DFT results

PBEsol run on single Ni adatom at a close-packed step on the V(110) surface (remark: the adatom is metastable, as it's lower once it enters or rearranges the surface) finished: distance to the nearest V atom (at the step's foot) = 2.26 Å, Bader charge (at the step's foot) = -0.76 e, magnitude of its Hirshfeld spin moment (at the step's foot) = 0.00 μB